CuBe4N3 (R-3m), gap: HSE06, wavelength: 589, thickness: 500 | an independent-particle absorption spectrum (r2SCAN+rVV10, shifted to HSE06's gap) | calculated absorption onset relative to the band gap: 0.24 eV | refractive index at a wavelength of 589 nm: 2.91 | birefringence at a wavelength of 589 nm: 0.468
Mn2FeAg3 (P4/nmm) | r2SCAN | formation energy from the elements: 0.06 eV per atom